First-principles data

Task: estimate the RPBE//rev-vdW-DF2 result for CH<sub>3</sub>CH<sub>2</sub>C(ads) → CH<sub>3</sub>CHC(ads) + H(ads) on TiSi(210) (Si termination, b < c < a setting).
Answer: forward activation barrier from the adsorbed reactant 0.62 eV

Task: estimate the RPBE//rev-vdW-DF2 result for CN* → C* + N* on Ni(111).
Answer: forward activation barrier from the adsorbed reactant 1.95 eV

Q: What does optB88-vdW//rev-vdW-DF2 give for the reaction SiCH2CHCH2* → CH2CHCH2* + Si* on Co/Si-terminated CoSi(100) (remark: the same calculation in rev-vdW-DF2 missed its lab check)?
A: The forward activation barrier from the adsorbed reactant is 0.87 eV.

Task: estimate the RPBE//rev-vdW-DF2 result for the reaction CHCHCHCHCCHC* → CHCHCCHC* + C2H2* on Rh(111).
Answer: forward activation barrier from the adsorbed reactant 1.23 eV